[r2SCAN+SOC] HfZr2B6 (P-31m), neutral Zr vacancy, 27-atom cell, from the pure elements (remark: doubtful: it includes the strain energy of another functional's geometry): ΔE_f = 5.68 eV
[DFT (PBEsol)] Fe-Al compound FeAl6 (Cmcm, orthorhombic), substitutional Sn impurity at the Al site (SnAl) (site 1 of 3), sublattice concentration 1/24: near-Fermi-level density of states (DOS, window half-width ≈ 0.4 eV) = 0.355 states/eV per atom
[r2SCAN+D4] KBiSeTe (R3m, rhombohedral): formation enthalpy = -0.81 eV/atom
[HSE06 hybrid DFT] LaSc5Zn4 (P4/mmm), (110) surface, 4.7 Å film (remark: doubtful: it includes the strain energy of another functional's geometry): surface energy σ = 1.24 J/m2
[PBEsol+D3] Ba2HgSbBi (Cmc21), Ge substituting for Sb, 1 in 6: calculated energy separation between the highest filled and lowest empty states = 0.000 eV
[r2SCAN meta-GGA] In5Ga2As7 (indium gallium arsenide) (I-4m2, tetragonal), neutral Ga-on-In antisite (GaIn) (site 1 of 3), 28-atom host supercell, chemical potentials taken from the elemental phases: ΔE_f = -0.07 eV
[r2SCAN meta-GGA] MgGa2HfO6 (magnesium gallium hafnium oxide) (R3, rhombohedral), neutral O vacancy (VO) (site 2 of 2), 40-atom host supercell, chemical potentials taken from the elemental phases: ΔE_f = 5.34 eV
[MACE-MPA-0 (machine-learned potential)] Mg4ZrNb3N8 (magnesium zirconium niobium nitride) (R-3m, rhombohedral), neutral Nb vacancy (VNb), 32-atom host supercell, chemical potentials taken from the elemental phases: ΔE_f = 4.42 eV
[r2SCAN+rVV10+SOC] Ca-Y-Zn compound CaYZn4 (Immm, orthorhombic), neutral Ca vacancy (VCa), 24-atom host supercell, chemical potentials taken from the elemental phases: ΔE_f = 2.83 eV
[r2SCAN meta-GGA] chalcopyrite cadmium silicon phosphide, substitutional Na impurity at the Cd site (NaCd), sublattice concentration 1/8: unit cell dimension a = 5.738 angstrom, c lattice constant = 10.41 angstrom, ⟨d⟩ from the doped site to its 4 NNs = 2.667 angstrom, ΔV_atom/V_atom = 0.851 %
[DFT (PBEsol)] Ag2CuIn4 (C2/m), (001) surface, 10.5 Å film: surface energy σ = 0.74 J/m2
[r2SCAN meta-GGA] La2Pd2O5 (P42/m), In substituting for Pd, 1 in 8: energy of substitution = -0.33 eV